First-principles data

We ran rev-vdW-DF2 on r2SCAN+rVV10 geometries on isolated Hf atom on substrate-free 1H-MoSe2 single layer with two side-by-side through-thickness Se divacancies (remark: not checked against measurements; leaving the opening costs more) and found that its penetration barrier through the sheet from the landing site is 1.04 eV.
When one Br atom on free-standing graphene with a divacancy whose 4 rim atoms are replaced by N and O in turn is calculated with rev-vdW-DF2 on r2SCAN+rVV10 geometries (remark: r2SCAN+rVV10 missed the one such barrier measured; bonds of the sheet break open; the atom probably desorbs more easily than it passes; partly strain, at r2SCAN+rVV10's lattice constant), the penetration barrier through the sheet from the landing site is 2.97 eV.
We ran r2SCAN+rVV10 on single Pb atom on freestanding 1T-ZrS2 monolayer with one S vacancy in the top S layer (remark: not checked against measurements) and found that its penetration barrier from above, relative to the landing site is 3.80 eV and its E_a for penetration of the sheet from below, from the landing site is 2.84 eV.
We ran r2SCAN+rVV10 on Sc adatom on free-standing 1L 1H-WS2 with a WS6 nanopore (one W and all six S bonded to it absent) (remark: not checked against measurements; the empty opening is metastable; assumes that the spin changes freely; leaving the opening costs more) and found that its penetration barrier through the sheet from the landing site is 0.22 eV.
When single Pb atom on freestanding 1T-PtS2 monolayer with one S vacancy in the top S layer is calculated with RPBE on r2SCAN+rVV10 geometries (remark: not checked against measurements; may not be converged; assumes that the spin changes freely), the penetration barrier from above, relative to the landing site is 2.57 eV and the E_a for penetration of the sheet from below, from the landing site is 2.21 eV.
We ran rev-vdW-DF2 on r2SCAN+rVV10 geometries on one Si atom on suspended monolayer hexagonal BN with a single B vacancy, its 3 rim atoms substituted with O (remark: r2SCAN+rVV10 missed the one such barrier measured; bonds of the sheet break open; the atom probably desorbs more easily than it passes; partly strain, at r2SCAN+rVV10's lattice constant) and found that its penetration barrier through the sheet from the landing site is 2.04 eV.
We ran r2SCAN+rVV10 on one Hf atom on free-standing monolayer 1T-HfSe2 with one Se vacancy in the upper face (remark: not checked against measurements; may not be converged; a trap on the path costs more to leave) and found that its penetration barrier from above, relative to the landing site is 1.79 eV and its E_a for penetration of the sheet from below, from the landing site is 1.87 eV.
We ran RPBE on r2SCAN+rVV10 geometries on one Cs atom on unsupported 1H-MoS2 monolayer with three S columns removed around a single ring (remark: not checked against measurements) and found that its penetration barrier through the sheet from the landing site is 6.92 eV.
When one hafnium atom on an unsupported 1H-NbS2 monolayer with a pair of sulfur vacancies stacked directly above one another in the two faces is calculated with RPBE on rev-vdW-DF2 geometries (remark: not checked against measurements), the penetration barrier through the sheet from the landing site is 1.55 eV.
When a lone H atom on freestanding monolayer h-BN hosting a 21.8° tilt boundary of 5–7 rings with homonuclear B–B bonds (relaxed defect asymmetric between its two sides, one designated the upper) is calculated with HSE06-D3(BJ) on r2SCAN+rVV10 geometries (remark: r2SCAN+rVV10 missed the one such barrier measured; the atom probably desorbs more easily than it passes; partly strain, at r2SCAN+rVV10's lattice constant), the barrier to pass through the sheet from where it lands, from above is 1.69 eV and the bottom-to-top penetration barrier from the landing site is 1.35 eV.
When one Nb atom on a substrate-free GaSe single layer with an isolated Se vacancy in the uppermost Se plane is calculated with HSE06+rVV10 on r2SCAN+rVV10 geometries (remark: not checked against measurements; a trap on the path costs more to leave; from below, a trap on the path costs more to leave; assumes that the spin changes freely; leaving the opening costs more), the penetration barrier from above, relative to the landing site is 2.19 eV.
We ran HSE06+rVV10 on r2SCAN+rVV10 geometries on one Ta atom on free-standing pristine monolayer h-BN, at 2% biaxial tension (remark: not checked against measurements; assumes that the spin changes freely) and found that its penetration barrier through the sheet from the landing site is 3.80 eV.
When a single Cl atom on free-standing single-layer 1H-WS2 with a monovacancy in the upper S plane is calculated with RPBE-D3(0) on r2SCAN+rVV10 geometries (remark: r2SCAN+rVV10 missed the one such barrier measured; bonds of the sheet break open; the atom probably desorbs more easily than it passes; partly strain, at r2SCAN+rVV10's lattice constant), the barrier to pass through the sheet from where it lands, from above is 7.61 eV and the bottom-to-top penetration barrier from the landing site is 6.04 eV.
When one Cr atom on free-standing pristine monolayer 1H-MoS2, at 4% biaxial tension is calculated with rev-vdW-DF2 on r2SCAN+rVV10 geometries (remark: not checked against measurements; assumes that the spin changes freely), the penetration barrier through the sheet from the landing site is 1.35 eV.
When one H atom on free-standing graphene with a divacancy rebuilt as three pentagons and three heptagons is calculated with HSE06-D3(BJ) on r2SCAN+rVV10 geometries (remark: r2SCAN+rVV10 missed the one such barrier measured; bonds of the sheet break open; partly strain, at r2SCAN+rVV10's lattice constant), the penetration barrier through the sheet from the landing site is 2.87 eV, the saddle-point energy for passage through the sheet relative to the isolated atom is 0.10 eV, the energy at the through-sheet transition state with respect to half a H2 molecule is 2.36 eV and the relative energy of the penetration transition state, pristine-sheet adatom reference is 0.87 eV.
When one Sr atom on a substrate-free InSe single layer with an isolated Se vacancy in the uppermost Se plane is calculated with r2SCAN+rVV10 (remark: not checked against measurements; a trap on the path costs more to leave; leaving the opening costs more), the penetration barrier from above, relative to the landing site is 1.13 eV and the E_a for penetration of the sheet from below, from the landing site is 1.34 eV.
When one Se atom on suspended single-layer 1H-MoS2 with one upper-face S replaced by O is calculated with r2SCAN+rVV10 (remark: r2SCAN+rVV10 missed the one such barrier measured; bonds of the sheet break open; new bonds form within the sheet; the atom probably desorbs more easily than it passes), the barrier to pass through the sheet from where it lands, from above is 7.28 eV and the bottom-to-top penetration barrier from the landing site is 7.28 eV.
When one S atom on free-standing graphene with a four-atom hole (one C and its three neighbours) is calculated with RPBE-D3(0) on r2SCAN+rVV10 geometries (remark: r2SCAN+rVV10 missed the one such barrier measured; bonds of the sheet break open; only between two bound sites, not for getting free; leaving the opening costs more; partly strain, at r2SCAN+rVV10's lattice constant), the penetration barrier through the sheet from the landing site is 0.17 eV.
When one Ca atom on free-standing monolayer InSe with one Se vacancy in the upper face is calculated with rev-vdW-DF2 on r2SCAN+rVV10 geometries (remark: not checked against measurements; from below, a trap on the path costs more to leave; leaving the opening costs more), the penetration barrier from above, relative to the landing site is 1.11 eV and the E_a for penetration of the sheet from below, from the landing site is 1.63 eV.
When one Sr atom on suspended single-layer 1H-TaS2 with one O substituting for S on the upper side is calculated with RPBE on rev-vdW-DF2 geometries (remark: not checked against measurements), the penetration barrier from above, relative to the landing site is 3.59 eV and the E_a for penetration of the sheet from below, from the landing site is 3.11 eV.
We ran rev-vdW-DF2 on r2SCAN+rVV10 geometries on one Cd atom on free-standing monolayer 1H-MoTe2 with one Mo vacancy (remark: not checked against measurements; a trap on the path costs more to leave; assumes that the spin changes freely) and found that its penetration barrier through the sheet from the landing site is 0.37 eV.
When one Cl atom on free-standing monolayer 1H-MoS2 with two S vacancies, one in each face and as close as they can be is calculated with HSE06-D3(BJ) on r2SCAN+rVV10 geometries (remark: r2SCAN+rVV10 missed the one such barrier measured; bonds of the sheet break open; partly strain, at r2SCAN+rVV10's lattice constant), the penetration barrier through the sheet from the landing site is 2.97 eV, the saddle-point energy for passage through the sheet relative to the isolated atom is -1.20 eV, the energy at the through-sheet transition state with respect to half a Cl2 molecule is 0.12 eV and the relative energy of the penetration transition state, pristine-sheet adatom reference is -0.40 eV.
We ran HSE06+rVV10 on r2SCAN+rVV10 geometries on isolated Sc atom on substrate-free single-layer h-BN with a 21.8° misorientation tilt boundary of pentagons and heptagons having homonuclear N-N bonds (remark: not checked against measurements; a trap on the path costs more to leave; from below, a trap on the path costs more to leave; the highest hop lies on one face, not in the crossing) and found that its penetration barrier from above, relative to the landing site is 0.45 eV and its E_a for penetration of the sheet from below, from the landing site is 0.63 eV.
We ran RPBE on r2SCAN+rVV10 geometries on one Ag atom on free-standing pristine monolayer 1H-WSe2, at 4% biaxial tension (remark: not checked against measurements) and found that its penetration barrier through the sheet from the landing site is 2.84 eV.
We ran r2SCAN+rVV10 on a single P atom on a pristine freestanding 1H-MoS2 monolayer (remark: r2SCAN+rVV10 missed the one such barrier measured; the atom probably desorbs more easily than it passes) and found that its penetration barrier through the sheet from the landing site is 3.15 eV.
When an isolated Nb atom on suspended graphene with a 555-777 reconstructed double vacancy is calculated with HSE06+rVV10 on r2SCAN+rVV10 geometries (remark: not checked against measurements), the penetration barrier through the sheet from the landing site is 3.62 eV.
When one zirconium atom on free-standing monolayer 1H-MoSe2 with a vacancy of one molybdenum and three of its selenium neighbours (cut from the upper face) is calculated with r2SCAN+rVV10 (remark: not checked against measurements; leaving the opening costs more), the penetration barrier from above, relative to the landing site is 1.20 eV and the E_a for penetration of the sheet from below, from the landing site is 1.20 eV.